amorphous In-Ga-Zn oxide (In:Ga:Zn = 1:1:2), Zn atom (neighbours O at 1.90, 1.93 and 1.98 Å; nearest metal Ga at 3.08 Å; 2.06 Å from the defect) at an O vacancy (charge +1; the missing O was bonded to 1 Ga and 3 Zn; nearest metals Ga at 1.6 Å, Zn at 2.0 Å, Zn at 2.1 Å, Zn at 2.3 Å and Zn at 3.3 Å) by r²SCAN (remark: not checked against measurements; a learned potential made the glass; the isotropic part lacks core polarization; this form is never the stable one in HSE06) => isotropic ⁶⁷Zn hyperfine coupling 28.7 MHz, principal ⁶⁷Zn hyperfine value (smallest in size) 24.0 MHz, principal ⁶⁷Zn hyperfine value (middle in size) 25.0 MHz, principal ⁶⁷Zn hyperfine value (largest in size) 37.2 MHz
amorphous InZnO_x (In/Zn = 1/1), Zn atom (neighbours O at 1.87, 1.91 and 2.00 Å; H at 1.63 Å; nearest metal Zn at 2.85 Å; 1.63 Å from the defect) at interstitial H (charge 0; as H on metal; nearest metals Zn at 1.6 Å, Zn at 1.9 Å, In at 2.4 Å, Zn at 3.1 Å and Zn at 3.2 Å) by HSE06 on r²SCAN geometries (remark: a learned potential made the glass; the structure isn't a minimum in HSE06; the isotropic part lacks core polarization; this form is never the stable one in HSE06) => isotropic ⁶⁷Zn hyperfine coupling -49.7 MHz, principal ⁶⁷Zn hyperfine value (smallest in size) -25.3 MHz, principal ⁶⁷Zn hyperfine value (middle in size) -53.0 MHz, principal ⁶⁷Zn hyperfine value (largest in size) -70.7 MHz
amorphous In-Ga-Zn oxide (In:Ga:Zn = 2:1:2), Zn atom (neighbours O at 1.91, 1.94 and 2.04 Å; nearest metal Ga at 3.01 Å; 1.86 Å from the defect) at an O vacancy (charge +1; the missing O was bonded to 1 In, 1 Ga and 1 Zn; nearest metals Ga at 1.8 Å, Zn at 1.9 Å, In at 2.4 Å, Zn at 3.3 Å and Zn at 3.4 Å) by LAK on r²SCAN geometries (remark: not checked against measurements; a learned potential made the glass; the isotropic part lacks core polarization; this form is never the stable one in HSE06) => isotropic ⁶⁷Zn hyperfine coupling 186 MHz, principal ⁶⁷Zn hyperfine value (smallest in size) 175 MHz, principal ⁶⁷Zn hyperfine value (middle in size) 178 MHz, principal ⁶⁷Zn hyperfine value (largest in size) 206 MHz
InGaZnO4 (amorphous, quench rate = 3 K/ps), Zn atom (neighbours O at 1.94, 1.97, 2.02 and 2.06 Å; H at 1.81 Å; nearest metal Ga at 2.85 Å; 1.81 Å from the defect) at interstitial H (charge 0; as H on metal; nearest metals Zn at 1.8 Å, Zn at 1.9 Å, Ga at 2.5 Å, Zn at 2.8 Å and Ga at 3.2 Å) by HSE06 on r²SCAN geometries (remark: a learned potential made the glass; the structure isn't a minimum in HSE06; the isotropic part lacks core polarization; this form is never the stable one in HSE06) => isotropic ⁶⁷Zn hyperfine coupling -72.5 MHz, principal ⁶⁷Zn hyperfine value (smallest in size) -59.3 MHz, principal ⁶⁷Zn hyperfine value (middle in size) -70.9 MHz, principal ⁶⁷Zn hyperfine value (largest in size) -87.4 MHz